First-principles data

## Tl6Cd2Br3Cl7 (space group Pm)
r2SCAN+rVV10 results
calculated band-gap energy: 2.6 eV

## RuSeS (space group P213)
r²SCAN results
calculated band-gap energy: 0.6 eV

## PaSr₂N₃ (space group Fddd, No. 70)
r²SCAN results
calculated band-gap energy: 1.7 eV

## NbKN₂ (space group Pna2₁, No. 33)
r²SCAN results
calculated band-gap energy: 2.3 eV

## Ru₃RhTl₄O₁₄ (space group Pmma, No. 51)
HSE06 results
calculated band-gap energy: 0.0 eV

## La₁₃Cs₁₁N₂Se₃S₂₀ (space group Pm, No. 6)
HSE06 results
calculated band-gap energy: 1.9 eV

## TlPr7V4O16(AsO4)4 (space group I-42m)
HSE06 results
remark: 4f levels left out
calculated band-gap energy: 3.3 eV

## Mg₁₆Sb₈N₂₃H (space group P1, No. 1)
r2SCANh results
calculated band-gap energy: 2.2 eV

## CsHf4O7N (space group P42/m)
r²SCAN results
calculated band-gap energy: 4.0 eV

## Pt₃K (space group Pm3̄m, No. 221)
r²SCAN results
calculated band-gap energy: 0.0 eV

## gadolinium aluminum garnet (Al₅Gd₃O₁₂)
HSE06 results
calculated band-gap energy: 6.0 eV
lab value: optical gap = 5.87 eV (garnet, UV/vis absorption)

## PbGaZr₄C₂ (space group P6̄m2, No. 187)
r²SCAN results
calculated band-gap energy: 0.0 eV

## BeZnGaAlSbAsTe2 (space group R3m)
G0W0 with spin-orbit coupling results
calculated band-gap energy: 1.4 eV

## InLiSe₂ (space group Pna2₁, No. 33)
HSE06 results
calculated band-gap energy: 2.7 eV
lab value: band gap = 2.86 eV (orthorhombic, direct)

## La2ZnO4 (space group P42/ncm)
HSE06 results
calculated band-gap energy: 3.1 eV

## BiYK₂Te₄ (space group P2/m, No. 10)
r2SCAN+rVV10 results
calculated band-gap energy: 1.9 eV

## Al₂BeCaLi₂N₄ (space group Pc, No. 7)
HSEsol results
calculated band-gap energy: 4.1 eV

## AlRe₄V₃ (space group I4/mmm, No. 139)
r²SCAN results
calculated band-gap energy: 0.0 eV

## TiHf₃Ca₄O₁₂ (space group R3̄, No. 148)
HSE06 results
calculated band-gap energy: 5.7 eV

## Sn₃SiO₁₂P₂ (space group P1, No. 1)
HSE06 results
calculated band-gap energy: 5.1 eV

## AlMgBaLiSiN₄ (space group P4₂, No. 77)
HSE06 results
calculated band-gap energy: 2.9 eV

## TaAuCu₂Te₄ (space group P4̄2m, No. 111)
HSE06 with spin-orbit coupling results
calculated band-gap energy: 1.3 eV

## ScH₂Br (space group Pca2₁, No. 29)
an optimally tuned hybrid with spin-orbit coupling results
calculated band-gap energy: 2.9 eV

## OsLa₃SbSiO₂Br (space group P4/nmm, No. 129)
r2SCAN+rVV10 results
calculated band-gap energy: 0.0 eV

## MoBi₂₃SbAs₇Te₂₄ (space group Cm, No. 8)
HSE06 results
calculated band-gap energy: 0.4 eV

## Ti₅Al₂N₃ (space group R3̄m, No. 166)
r²SCAN results
calculated band-gap energy: 0.0 eV

## BiRbO₃ (space group R3̄, No. 148)
HSE06 results
calculated band-gap energy: 2.7 eV

## Al₁₇O₂₁N₃ (space group P1, No. 1)
r²SCAN results
calculated band-gap energy: 5.0 eV

## Ge₁₁Si₅O₃₂ (space group P4̄, No. 81)
HSE06 results
calculated band-gap energy: 6.2 eV

## CsRbZn8Sb2Te6O32 (space group P-1)
HSE06 results
calculated band-gap energy: 2.6 eV

## WAlBiO₆ (space group P3, No. 143)
DD-r2SCANH with spin-orbit coupling results
calculated band-gap energy: 3.6 eV

## Al₃BaLiN₄ (space group P4₂/m, No. 84)
HSE06 results
calculated band-gap energy: 3.5 eV